DFT results

DFT (PBEsol) gives a slab model of the (101̄0) surface of Hf₂Ni₄ZnGa (approximately 10 Å thick, with Pd on the outermost Ni sites) a mean distance to the closest neighbouring atom of 2.463 angstrom, a z_max − z_min of the atomic positions of 9.670 angstrom and a nearest-neighbor distance between a substituted site and the rest of the film of 2.465 angstrom.